First-principles data

Crystal, Case, Theory, ²⁵Mg NQCC [MHz], Atomic spin population (Voronoi partitioning) [electrons]
periclase (MgO), "copper replacing magnesium, charge 0, spin 1/2, about D4h symmetry, nucleus: Mg with 6 O at 2.09 to 2.17 Å, 4.2 Å from the atom with the most spin, mean of 2 alike", r2SCAN on HSE06 geometries, 3.93, 0.005